Computed values

## TlAsCl4 [P-1]
r2SCAN+rVV10 results
formation energy from the elements: -0.98 eV per atom

## TmNiSb [F-43m, no. 216]
r2SCAN results
formation energy from the elements: -1.02 eV per atom

## mercury tin molybdenum sulfide (HgSnMo2S4) [R-3m]
r2SCAN+rVV10 results
formation energy from the elements: -0.65 eV per atom

## Ti<sub>2</sub>PTe<sub>2</sub> [R-3m, no. 166]
r2SCAN+rVV10 results
formation energy from the elements: -1.04 eV per atom

## KAg<sub>2</sub>NbS<sub>4</sub> [I-42m, no. 121]
r2SCAN+rVV10 results
formation energy from the elements: -0.82 eV per atom

## BaHgCrF<sub>4</sub> [I-4m2, no. 119]
r2SCAN+U results
formation energy from the elements: -2.82 eV per atom

## HfSnS<sub>3</sub> [Pnma, no. 62]
r2SCAN results
formation energy from the elements: -1.29 eV per atom

## RbInGa<sub>2</sub> [Imm2, no. 44]
r2SCAN results
formation energy from the elements: -0.19 eV per atom